{"compound": "In3PdSc12", "space_group": "P4/mmm", "method": "DFT (r2SCAN)", "mean Bader basin volume (Sc) [Å³]": 16.5, "mean Bader basin volume (Pd) [Å³]": 36.2, "mean Bader basin volume (In) [Å³]": 40.5}
{"compound": "CsZnVP6O18", "space_group": "P1", "method": "r²SCAN+U", "mean Bader basin volume (Cs) [Å³]": 38.6, "mean Bader basin volume (Zn) [Å³]": 8.3, "mean Bader basin volume (V) [Å³]": 8.0, "mean Bader basin volume (P) [Å³]": 2.9, "mean Bader basin volume (O) [Å³]": 16.6}
{"compound": "Cu5RhSc6", "space_group": "Cmmm", "method": "DFT (r2SCAN)", "mean Bader basin volume (Sc) [Å³]": 11.3, "mean Bader basin volume (Rh) [Å³]": 26.3, "mean Bader basin volume (Cu) [Å³]": 21.7}
{"compound": "Sc6PtSe3S2", "space_group": "C2/m", "method": "DFT (r2SCAN)", "mean Bader basin volume (Pt) [Å³]": 31.3, "mean Bader basin volume (Sc) [Å³]": 11.0, "mean Bader basin volume (Se) [Å³]": 29.0, "mean Bader basin volume (S) [Å³]": 25.5}
{"compound": "KPbSb", "space_group": "P63mc", "method": "r²SCAN+rVV10", "mean Bader basin volume (K) [Å³]": 23.5, "mean Bader basin volume (Pb) [Å³]": 42.1, "mean Bader basin volume (Sb) [Å³]": 46.1}
{"compound": "La2Ag3", "space_group": "Fdd2", "method": "DFT (r2SCAN)", "mean Bader basin volume (La) [Å³]": 25.4, "mean Bader basin volume (Ag) [Å³]": 25.8}
{"compound": "GaZnCuRh", "space_group": "Pmmm", "method": "DFT (r2SCAN)", "mean Bader basin volume (Rh) [Å³]": 16.7, "mean Bader basin volume (Cu) [Å³]": 12.2, "mean Bader basin volume (Zn) [Å³]": 11.3, "mean Bader basin volume (Ga) [Å³]": 12.3}
{"compound": "HfAuN", "space_group": "Pmmn", "method": "DFT (r2SCAN)", "mean Bader basin volume (Au) [Å³]": 22.9, "mean Bader basin volume (Hf) [Å³]": 11.5, "mean Bader basin volume (N) [Å³]": 13.5}
{"compound": "Hf5RuRh4", "space_group": "P4/mmm", "method": "DFT (r2SCAN)", "mean Bader basin volume (Hf) [Å³]": 13.2, "mean Bader basin volume (Ru) [Å³]": 21.1, "mean Bader basin volume (Rh) [Å³]": 21.1}
{"compound": "Pt2VTi", "space_group": "P4/mmm", "method": "DFT (r2SCAN)", "mean Bader basin volume (Ti) [Å³]": 9.7, "mean Bader basin volume (V) [Å³]": 9.9, "mean Bader basin volume (Pt) [Å³]": 19.8}
{"compound": "Sc4Ni2Cu3", "space_group": "P-3m1", "method": "DFT (r2SCAN)", "mean Bader basin volume (Sc) [Å³]": 11.3, "mean Bader basin volume (Ni) [Å³]": 20.7, "mean Bader basin volume (Cu) [Å³]": 18.5}
{"compound": "AlCrV", "space_group": "P3m1", "method": "DFT (r2SCAN)", "mean Bader basin volume (V) [Å³]": 12.9, "mean Bader basin volume (Cr) [Å³]": 15.0, "mean Bader basin volume (Al) [Å³]": 13.2}
{"compound": "KTl3In2I6", "space_group": "C2/m", "method": "r²SCAN+rVV10", "mean Bader basin volume (K) [Å³]": 22.4, "mean Bader basin volume (Tl) [Å³]": 33.9, "mean Bader basin volume (In) [Å³]": 32.5, "mean Bader basin volume (I) [Å³]": 52.1}
{"compound": "ZnCuRuLa2", "space_group": "P21/m", "method": "DFT (r2SCAN)", "mean Bader basin volume (La) [Å³]": 24.7, "mean Bader basin volume (Ru) [Å³]": 23.9, "mean Bader basin volume (Cu) [Å³]": 17.1, "mean Bader basin volume (Zn) [Å³]": 23.1}
{"compound": "Ga3RhSc2", "space_group": "Fmmm", "method": "DFT (r2SCAN)", "mean Bader basin volume (Sc) [Å³]": 11.2, "mean Bader basin volume (Rh) [Å³]": 23.2, "mean Bader basin volume (Ga) [Å³]": 19.0}
{"compound": "BiTa3P6O24", "space_group": "R3", "method": "DFT (r2SCAN)", "mean Bader basin volume (Bi) [Å³]": 17.4, "mean Bader basin volume (Ta) [Å³]": 9.0, "mean Bader basin volume (P) [Å³]": 2.8, "mean Bader basin volume (O) [Å³]": 16.7}